Calculated properties

* alpha-quartz silica, B substitutional on Si paired with a S substitutional on O (B$_{Si}$–S$_{O}$), q = +2, point group C1: PBEsol at r²SCAN's lattice mean B–O distance (defect B to 2 O neighbours) 1.337 Å